Simulation summary

With r2SCAN on HSE06 geometries, we obtain for a substitutional Ba impurity at the Hf site paired with a substitutional Sn impurity at the Hf site in monoclinic HfO2 in P2_1/c (charge -1, spin 1/2, about C1 symmetry, nucleus: Hf with 8 O at 2.05 to 2.85 Å, 2.14 Å from the atom with the most spin) (remark: the isotropic part lacks core polarization) a ¹⁷⁷Hf isotropic hyperfine parameter a_iso of -10.4 MHz and an axial part (A∥ − A_iso)/2 of the ¹⁷⁷Hf hyperfine tensor of -0.54 MHz.
Calculations on F on O's site next to La on Zr's site in HfZrO4 in Pc (polar orthorhombic phase, Hf and Zr in alternate (001) planes, charge -1, spin 1/2, on the O site with 1 Hf and 2 Zr at a mean 2.11 Å, about C1 symmetry, nucleus: Hf with 7 O at 2.04 to 2.25 Å, 3.48 Å from the atom with the most spin) with PBEsol on HSE06 geometries (remark: hardly checked against measurements for such a metal; this charge is never the stable one; the isotropic part lacks core polarization) yield a ¹⁷⁷Hf isotropic hyperfine parameter a_iso of 9.80 MHz and an axial part (A∥ − A_iso)/2 of the ¹⁷⁷Hf hyperfine tensor of -0.43 MHz.